[PBE+D3(BJ)] Bi2TeSe [P3m1, #156], ε_biax = +2.25% in the (0001) plane: strain component in the direction normal to (0001) = -2.551 %